Calculated properties

Q: What does HSE06 on r2SCAN+rVV10 geometries give for polar orthorhombic (Pca21) ZrO2 with Ce on 6.25% of the cation sites (stress-free, one quasi-random Zr30Ce2O64 cell, uniform polarization reversal with the polar and spacer layers swapping roles)?
A: The calculated electronic band gap (at the transition state) is 4.14 eV.